r2SCAN+rVV10 run on CF adsorbed on H-terminated Si(111), with one H on each top Si atom, coverage 0.87 per nm², reacted: CHF (with H from the surface, on Si) finished: shortest bond from adsorbate C to surface Si = 1.85 Å, shortest bond from adsorbate C to surface H = 1.09 Å
rev-vdW-DF2 run on Mo(acac)3(ads) on Mo(110) at a precoverage of 11.4 Si nm⁻², 1.75 nm² cell, acac: acetylacetonate finished: shortest C–Si bond length between adsorbate and surface = 1.96 Å, shortest O–Si bond length between adsorbate and surface = 1.74 Å, maximum C–C bond distance in the adsorbate = 1.53 Å, longest Mo-O bond length in the adsorbate = 2.21 Å, longest C-O bond length in the adsorbate = 1.50 Å
rev-vdW-DF2 run on CHC(C)N adsorbed on Co/Si-terminated CoSi2(110) finished: shortest C–Si bond length between adsorbate and surface = 1.83 Å, shortest C–Co bond length between adsorbate and surface = 2.05 Å, shortest N–Si bond length between adsorbate and surface = 1.77 Å, shortest N–Co bond length between adsorbate and surface = 1.92 Å, maximum C–C bond distance in the adsorbate = 1.48 Å, adsorbate C–H bond length = 1.10 Å